Within r2SCAN, Ca2Ni3RhAs4 [P-4m2] is found to have a magnetic moment of 0.0 μB/atom. Ca3Mg7Rh4 [C2/m] was studied in r2SCAN, where its elastic constant (C11) equals 91.3 GPa, its elastic constant (C12) equals 50.6 GPa, its elastic constant (C13) equals 37.9 GPa, its elastic constant (C22) equals 88.2 GPa, its elastic constant (C23) equals 47.2 GPa and its elastic constant (C33) equals 89.1 GPa. Within r2SCAN, Mn(BH4)2 (manganese borohydride) [I41/acd] is found to have a hole mass (in the ab plane) of 7.8 m_e and a hole mass (along c) of 6.3 m_e. BaCoSb2 [Cmcm] was studied in r2SCAN (remark: With all its spins parallel, the crystal lies 38 meV per spin above this order in r2SCAN+rVV10, which is far less than in the model. So its spins don't follow the model, and none of these values can be relied on), where its mean spins with what they induce (Co) equals 1 μB. Within r2SCAN, Mg14MnSb [P-6m2] is found to have a states at the Fermi level of 0.40 per eV per atom. Within r²SCAN+U, CrV3O9 [C2/c] is found to have a formation energy of -2.3 eV/atom. Within r²SCAN+rVV10, NpH2Br [R-3m] is found to have a nearest neighbours (Np–H) of 2.24 Å and a nearest neighbours (H–Br) of 2.98 Å. Within r2SCAN, Y2MnNiGe4 [Amm2] is found to have a states at the Fermi level of 0.50 per eV per atom.